According to r2SCAN, Pd9AlSn2 (P4/mmm) has an unscreened Drude plasma frequency ħω_p of 3.51 eV, a smallest principal Drude plasma energy ħω_p of 3.36 eV, a LSPR quality factor −ε′/ε″ (λ = 633 nm) of 0.17, a total solar absorptance of an opaque surface of 37 %, a light transmittance τ_v of a 10 nm layer of 15 % and a width of the energy range where the principal components of Re ε differ in sign of 0.00 eV.
At the r2SCAN with spin–orbit coupling level, Au6TlCs3S5 (P31m, No. 157) shows a spin-splitting energy ΔE (VB) of 7 meV and a conduction-band spin splitting of 1 meV.
At the r2SCAN level, Ga3Au4MnCa2 (P-4m2, No. 115) shows a highest spin moment in any atom-centred sphere of 4.17 Bohr magnetons.
At the r2SCAN level, Ir3Ni2Co3 (C2/m, No. 12) shows an elastic constant C46 of -39.6 GPa.